Task: estimate the r²SCAN result for Sr(BrO3)2·H2O (C2/c).
Answer: field gradient Vzz (Sr) 6.10 ×10²¹ V/m², field gradient's asymmetry (Sr) 0.43, quadrupole coupling size (Sr) 45.0 MHz, highest NQR line (Sr) 7.38 MHz, field gradient Vzz (H) 3.83 ×10²¹ V/m² and field gradient's asymmetry (H) 0.12

Task: estimate the r²SCAN result for monoclinic Sc₄AsP₂S (P2/m, monoclinic).
Answer: field gradient Vzz (As) 0.30 ×10²¹ V/m², field gradient's asymmetry (As) 0.67, quadrupole coupling size (As) 2.28 MHz, highest NQR line (As) 1.22 MHz, field gradient Vzz (S) -0.58 ×10²¹ V/m² and field gradient's asymmetry (S) 0.36

Q: What does r²SCAN give for tetragonal In₂AgBaGe (I4mm, tetragonal)?
A: The field gradient Vzz (In) is -8.91 ×10²¹ V/m², the field gradient's asymmetry (In) is 0.67, the quadrupole coupling size (In) is 166 MHz, the highest NQR line (In) is 26.7 MHz, the field gradient Vzz (Ge) is -2.17 ×10²¹ V/m² and the field gradient's asymmetry (Ge) is 0.00.

Task: estimate the r2SCAN+rVV10 result for triclinic C₅H₁₅Cl₂NPW (P-1, triclinic).
Answer: field gradient Vzz (P) -6.47 ×10²¹ V/m² and field gradient's asymmetry (P) 0.22

Q: What does r²SCAN give for Ba4PdTaO8 (Cmmm)?
A: The field gradient Vzz (Ta) is -3.45 ×10²¹ V/m², the field gradient's asymmetry (Ta) is 0.22, the quadrupole coupling size (Ta) is 265 MHz and the highest NQR line (Ta) is 56.5 MHz.

Q: What does r2SCAN+rVV10 give for triclinic C₂₄H₃₄N₂O₁₀ (P-1, triclinic)?
A: The field gradient Vzz (N) is 2.35 ×10²¹ V/m², the field gradient's asymmetry (N) is 0.33, the quadrupole coupling size (N) is 1.16 MHz and the highest NQR line (N) is 0.966 MHz.

Q: What does r²SCAN give for LaPtGaSi (Cmcm)?
A: The field gradient Vzz (La) is 3.28 ×10²¹ V/m², the field gradient's asymmetry (La) is 0.17, the quadrupole coupling size (La) is 16.3 MHz, the highest NQR line (La) is 3.49 MHz, the field gradient Vzz (Ga) is -3.18 ×10²¹ V/m² and the field gradient's asymmetry (Ga) is 0.75.

Q: What does r2SCAN+rVV10 give for triclinic C₁₃H₁₆ClCuN₃O₃ (P-1, triclinic)?
A: The field gradient Vzz (Cu) is -13.4 ×10²¹ V/m², the field gradient's asymmetry (Cu) is 0.12, the quadrupole coupling size (Cu) is 71.3 MHz, the highest NQR line (Cu) is 35.7 MHz, the field gradient Vzz (Cl) is -3.57 ×10²¹ V/m² and the field gradient's asymmetry (Cl) is 0.74.

Task: estimate the r²SCAN result for orthorhombic PtRhHf₂ (Cmcm, orthorhombic).
Answer: field gradient Vzz (Rh) -6.51 ×10²¹ V/m² and field gradient's asymmetry (Rh) 0.66

Task: estimate the r²SCAN result for MoPdPt (Pmmm).
Answer: field gradient Vzz (Pd) -3.39 ×10²¹ V/m², field gradient's asymmetry (Pd) 0.52, quadrupole coupling size (Pd) 54.0 MHz and highest NQR line (Pd) 15.5 MHz

Task: estimate the r2SCAN+rVV10 result for tetragonal BiSn₂In (P4/mmm, tetragonal).
Answer: field gradient Vzz (Bi) 5.87 ×10²¹ V/m², field gradient's asymmetry (Bi) 0.00, quadrupole coupling size (Bi) 59.8 MHz and highest NQR line (Bi) 9.97 MHz

Q: What does r²SCAN give for hexagonal ZnNb₄C₂Sb (P-6m2, hexagonal)?
A: The field gradient Vzz (Zn) is -8.68 ×10²¹ V/m², the field gradient's asymmetry (Zn) is 0.00, the quadrupole coupling size (Zn) is 25.6 MHz, the highest NQR line (Zn) is 7.68 MHz, the field gradient Vzz (C) is 0.08 ×10²¹ V/m² and the field gradient's asymmetry (C) is 0.00.

Task: estimate the r²SCAN result for hexagonal Sn₃La₅Ca (P6₃/mcm, hexagonal).
Answer: field gradient Vzz (Ca) -0.18 ×10²¹ V/m², field gradient's asymmetry (Ca) 0.00, quadrupole coupling size (Ca) 0.175 MHz, highest NQR line (Ca) 0.037 MHz, field gradient Vzz (Sn) -4.48 ×10²¹ V/m² and field gradient's asymmetry (Sn) 0.12

Task: estimate the r²SCAN result for monoclinic Zn₃Pt₂La (C2/m, monoclinic).
Answer: field gradient Vzz (La) -6.09 ×10²¹ V/m², field gradient's asymmetry (La) 0.76, quadrupole coupling size (La) 30.3 MHz and highest NQR line (La) 6.10 MHz

Q: What does r²SCAN give for monoclinic SnPd₅ (C2/m, monoclinic)?
A: The field gradient Vzz (Sn) is -2.15 ×10²¹ V/m² and the field gradient's asymmetry (Sn) is 0.15.

Q: What does r2SCAN+rVV10 give for hexagonal zinc indium sulfide (P-3m1, trigonal)?
A: The field gradient Vzz (Zn) is 5.22 ×10²¹ V/m², the field gradient's asymmetry (Zn) is 0.00, the quadrupole coupling size (Zn) is 15.4 MHz and the highest NQR line (Zn) is 4.62 MHz.

Task: estimate the r²SCAN result for monoclinic Ga₆Ir₅Ni (P2/m, monoclinic).
Answer: field gradient Vzz (Ni) -0.61 ×10²¹ V/m², field gradient's asymmetry (Ni) 0.56, quadrupole coupling size (Ni) 2.41 MHz and highest NQR line (Ni) 1.27 MHz

Q: What does r2SCAN+rVV10 give for hexagonal BiAgEu (P6₃/mmc, hexagonal)?
A: The field gradient Vzz (Bi) is -33.3 ×10²¹ V/m², the field gradient's asymmetry (Bi) is 0.00, the quadrupole coupling size (Bi) is 340 MHz and the highest NQR line (Bi) is 56.7 MHz.

Q: What does r²SCAN give for trigonal MgY₆Si₂Se₁₄ (P3, trigonal)?
A: The field gradient Vzz (Mg) is 0.114 ×10²¹ V/m², the field gradient's asymmetry (Mg) is 0.00, the quadrupole coupling size (Mg) is 0.549 MHz and the highest NQR line (Mg) is 0.165 MHz.

Q: What does r²SCAN give for LiBa2Cu3O6 (Fmmm)?
A: The field gradient Vzz (Li) is -0.08 ×10²¹ V/m², the field gradient's asymmetry (Li) is 0.43, the quadrupole coupling size (Li) is 0.077 MHz and the highest NQR line (Li) is 0.040 MHz.

Q: What does r²SCAN give for monoclinic NiFeHf₄P₂ (Pm, monoclinic)?
A: The field gradient Vzz (Fe) is 5.05 ×10²¹ V/m², the field gradient's asymmetry (Fe) is 0.70, the field gradient Vzz (Ni) is -3.10 ×10²¹ V/m², the field gradient's asymmetry (Ni) is 0.87, the quadrupole coupling size (Ni) is 12.1 MHz and the highest NQR line (Ni) is 6.79 MHz.

Q: What does r2SCAN+rVV10 give for tetragonal RaRb₂Br₄ (I-42d, tetragonal)?
A: The field gradient Vzz (Rb) is -1.17 ×10²¹ V/m², the field gradient's asymmetry (Rb) is 0.57, the quadrupole coupling size (Rb) is 3.77 MHz, the highest NQR line (Rb) is 1.98 MHz, the field gradient Vzz (Ra) is 7.53 ×10²¹ V/m² and the field gradient's asymmetry (Ra) is 0.00.

Q: What does r²SCAN give for tetragonal SnRu₅Zr₂Si₂ (P4/mbm, tetragonal)?
A: The field gradient Vzz (Si) is -1.18 ×10²¹ V/m² and the field gradient's asymmetry (Si) is 0.85.

Q: What does r²SCAN give for Ca2CeThN4 (P2/m)?
A: The field gradient Vzz (Ce) is 12.4 ×10²¹ V/m², the field gradient's asymmetry (Ce) is 0.10, the field gradient Vzz (Th) is 32.4 ×10²¹ V/m², the field gradient's asymmetry (Th) is 0.16, the quadrupole coupling size (Th) is 2436 MHz and the highest NQR line (Th) is 727 MHz.